First-principles data

formula	case	theory	remark	result
Hg–Bi pair (neutral atoms, isolated)	lowest-energy state found, zero impact parameter, as a function of c.m. collision energy	scalar-relativistic ωB97M-V	not checked against measurements	internuclear separation at closest approach for E = 300 eV 1.082 Å; internuclear separation at closest approach for E = 1000 eV 0.819 Å; internuclear separation at closest approach for E = 3000 eV 0.611 Å
an isolated pair of neutral Zn and In atoms	lowest electronic state found, head-on collision, by centre-of-mass energy	scalar-relativistic ωB97M-V	not checked against measurements	internuclear separation at closest approach for E = 1000 eV 0.628 Å; internuclear separation at closest approach for E = 3000 eV 0.4536 Å
Sc–W pair (neutral atoms, isolated)	lowest-energy state found, zero impact parameter, as a function of c.m. collision energy	scalar-relativistic CCSD(T)	not checked against measurements; lacks spin-orbit coupling, which matters here; less sure, as one determinant describes the pair poorly	internuclear separation at closest approach for E = 1 eV 1.743 Å; internuclear separation at closest approach for E = 3 eV 1.657 Å
Rb–Xe pair (neutral atoms, isolated)	lowest-energy state found, zero impact parameter, as a function of c.m. collision energy	scalar-relativistic Hartree-Fock	not checked against measurements	internuclear separation at closest approach for E = 1000 eV 0.704 Å; internuclear separation at closest approach for E = 3000 eV 0.4929 Å